Calculated properties

Task: estimate the r2SCAN meta-GGA result for TaTiWMo₅ in #107.
Answer: density of states within about 0.2 eV of the Fermi level 0.517 states/eV per atom

Q: What does SCAN give for CrCo₂Ge in #225?
A: The density of states within about 0.2 eV of the Fermi level is 0.448 states/eV per atom, the mean Fermi velocity is 2.954 10⁵ m/s, the spin polarisation near the Fermi level is 96.19 % and the largest spin moment on one atom is 2.206 μB.

Task: estimate the DFT-LDA result for rock-salt CdTe in Fm-3m.
Answer: density of states within about 0.2 eV of the Fermi level 0.508 states/eV per atom and mean Fermi velocity 5.723 10⁵ m/s

Q: What does r2SCAN meta-GGA give for VFe₂Ni₃ in #123 (ε_biax = +0.8% in the (001) plane)?
A: The density of states within about 0.2 eV of the Fermi level is 0.662 states/eV per atom, the spin polarisation near the Fermi level is -21.69 % and the largest spin moment on one atom is 2.857 μB.

Q: What does DFT (PBEsol) give for Hf2Ti4NiSb in Pm (+0.8% biaxial strain in the (100) plane)?
A: The density of states within about 0.2 eV of the Fermi level is 0.982 states/eV per atom, the energy relative to the unstrained cell is 1.710 meV/atom and the mean in-plane stress, positive in tension is 1.933 GPa.

Q: What does AM05 give for Hf₂GaC in #160 (at p = 4 GPa) (remark: doubtful: the average over energy may be far from the value at the Fermi level itself, and can even change the other way)?
A: The density of states within about 0.2 eV of the Fermi level is 0.278 states/eV per atom.

Task: estimate the optB86b-vdW result for Sn₂ReS₃Se₃ in #8.
Answer: density of states within about 0.2 eV of the Fermi level 0.251 states/eV per atom

Task: estimate the BEEF-vdW result for HfV₂C₂ in #166.
Answer: density of states within about 0.2 eV of the Fermi level 0.455 states/eV per atom

Q: What does DFT (PBEsol) give for Ti₂GeN in #194?
A: The density of states within about 0.2 eV of the Fermi level is 0.517 states/eV per atom.

Q: What does r2SCAN meta-GGA give for WNbPt₂ in #65?
A: The density of states within about 0.2 eV of the Fermi level is 0.719 states/eV per atom, the mean Fermi velocity is 4.217 10⁵ m/s, the shear modulus (Hill average) is 137.0 GPa, the Young's modulus (Hill average) is 354.1 GPa, the Poisson's ratio (Hill average) is 0.292 and the longitudinal speed of sound in a polycrystal is 5.147 km/s.

Q: What does DFT-LDA give for Ru₂B₃ in #194 (at p = 5 GPa)?
A: The density of states within about 0.2 eV of the Fermi level is 0.201 states/eV per atom.

Task: estimate the r²SCAN+rVV10 result for Fe₄PtNi in #191.
Answer: density of states within about 0.2 eV of the Fermi level 1.013 states/eV per atom, spin polarisation near the Fermi level -75.01 % and largest spin moment on one atom 2.857 μB

Q: What does OFR2 give for RuSe4 in C2/m (+3% biaxial strain in the (001) plane, other dimensions held)?
A: The density of states within about 0.2 eV of the Fermi level is 0.308 states/eV per atom.

Task: estimate the BLYP result for CaPdZnGa2 in I-4m2 (at 2.5 GPa).
Answer: density of states within about 0.2 eV of the Fermi level 0.463 states/eV per atom

Q: What does MS2 give for rock-salt YP in Fm-3m?
A: The density of states within about 0.2 eV of the Fermi level is 0.078 states/eV per atom.

Task: estimate the MS0 result for Ti₄CoPt in #123.
Answer: density of states within about 0.2 eV of the Fermi level 0.606 states/eV per atom, spin polarisation near the Fermi level 0.21 % and largest spin moment on one atom 1.335 μB

Q: What does OFR2 give for Ag₂Cu₃ in #166?
A: The density of states within about 0.2 eV of the Fermi level is 0.290 states/eV per atom.

Q: What does r2SCAN meta-GGA give for TiMoCN in P4/mmm?
A: The density of states within about 0.2 eV of the Fermi level is 0.516 states/eV per atom and the mean Fermi velocity is 6.070 10⁵ m/s.

Q: What does HSE06 hybrid DFT give for Ba₂SrAlO in #123?
A: The density of states within about 0.2 eV of the Fermi level is 0.528 states/eV per atom, the shear modulus (Hill average) is 21.81 GPa, the Young's modulus (Hill average) is 54.12 GPa, the elastic constant C11 is 57.03 GPa, the elastic constant C12 is 11.42 GPa and the elastic constant C13 is 30.00 GPa.

Task: estimate the r2SCAN meta-GGA result for Ti₄C₅ in #87.
Answer: density of states within about 0.2 eV of the Fermi level 0.352 states/eV per atom

Q: What does DFT (PBEsol) give for CaTiS₃ in #221?
A: The density of states within about 0.2 eV of the Fermi level is 0.305 states/eV per atom, the shear modulus (Hill average) is 29.82 GPa, the Young's modulus (Hill average) is 79.90 GPa, the elastic constant C11 is 135.6 GPa, the elastic constant C12 is 56.77 GPa and the elastic constant C44 is 24.72 GPa.

Q: What does MS1 give for Ti₄Pt₅Pd in #123?
A: The density of states within about 0.2 eV of the Fermi level is 1.049 states/eV per atom.

Q: What does DFT (PBEsol) give for TaCuTe₂ in #11?
A: The density of states within about 0.2 eV of the Fermi level is 0.306 states/eV per atom.

Task: estimate the DFT (PBEsol) result for CrSeO₆ in #123.
Answer: density of states within about 0.2 eV of the Fermi level 0.513 states/eV per atom

Task: estimate the r2SCAN meta-GGA result for Pd₇Al₃ in #12 (-2.4% (010) biaxial strain, out-of-plane dimension fixed).
Answer: density of states within about 0.2 eV of the Fermi level 0.281 states/eV per atom, energy relative to the unstrained cell 20.96 meV/atom and mean in-plane stress, positive in tension -10.33 GPa

Q: What does r²SCAN+D3(BJ)-ATM+SOC give for Zr₄PSe₅ in #12?
A: The density of states within about 0.2 eV of the Fermi level is 0.319 states/eV per atom.

Task: estimate the HSE06 hybrid DFT result for ReCo₂Si in #225 (same cell size and shape as MnCo₂Si).
Answer: density of states within about 0.2 eV of the Fermi level 0.242 states/eV per atom, spin polarisation near the Fermi level 66.46 % and largest spin moment on one atom 1.731 μB

Q: What does HSE06 hybrid DFT give for HfTaSeTe₃ in #6?
A: The density of states within about 0.2 eV of the Fermi level is 0.374 states/eV per atom.

Q: What does LDA+U give for infinite-layer LaNiO₂?
A: The density of states within about 0.2 eV of the Fermi level is 0.111 states/eV per atom, the spin polarisation near the Fermi level is 53.82 % and the largest spin moment on one atom is 0.963 μB.

Task: estimate the r2SCAN meta-GGA result for MnPt₂Al in #65 (ε_biax = +1% in the (010) plane) (remark: not the ground state).
Answer: density of states within about 0.2 eV of the Fermi level 0.303 states/eV per atom, mean Fermi velocity 6.853 10⁵ m/s, spin polarisation near the Fermi level 18.20 %, largest spin moment on one atom 4.136 μB, orbital moment of the most magnetic element 0.028 μB and energy relative to the unstrained cell 2.047 meV/atom

Task: estimate the mBEEF result for ScPtNS in #123.
Answer: density of states within about 0.2 eV of the Fermi level 0.220 states/eV per atom and mean Fermi velocity 10.72 10⁵ m/s

Q: What does DFT (PBEsol) give for ZrRh₄Ga₃ in #166 (+2% (0001) biaxial strain, out-of-plane dimension fixed)?
A: The density of states within about 0.2 eV of the Fermi level is 0.611 states/eV per atom, the energy relative to the unstrained cell is 14.71 meV/atom and the mean in-plane stress, positive in tension is 8.198 GPa.